DFT results

compound  symmetry  method  result
avogadrite (KBF4)  Pnma  DD-r2SCANH  calculated electronic band gap 15.25 eV
RbCrS  P4/nmm, #129  r2SCAN  volume 31.0 Å3/atom
CoNi₄Ga₆  P4/mmm, #123  r2SCAN  shear modulus 49 GPa; Young's modulus E 133 GPa
CaTaBO₅  C2/c, #15  r2SCAN  formation enthalpy -3.04 eV per atom